Simulation summary

When an O atom (bonded to 2 In and 1 Ga; 3.06 Å from the defect) at an O vacancy (charge 0; the missing O was bonded to 3 In and 1 Ga; nearest metals Ga at 1.6 Å, In at 2.0 Å, In at 2.6 Å, In at 2.6 Å and In at 3.6 Å) in amorphous In-Ga-Zn-O (In:Ga:Zn = 3:2:1) is calculated with LAK on r2SCAN geometries (remark: such values missed their lab check; a learned potential made the glass), the C_Q(¹⁷O) is 5.71 MHz.

We ran DFT (r2SCAN) on an O atom (bonded to 1 Ga and 3 Zn; 3.20 Å from the defect) at an O vacancy (charge +2; the missing O was bonded to 2 Ga and 2 Zn; nearest metals Ga at 2.2 Å, Zn at 2.4 Å, Zn at 2.5 Å, Ga at 2.6 Å and Ga at 3.2 Å) in amorphous oxide of Ga and Zn in the atomic ratio 1:1 (remark: such values missed their lab check; a learned potential made the glass) and found that its C_Q(¹⁷O) is 2.44 MHz and its EFG asymmetry parameter η is 0.50.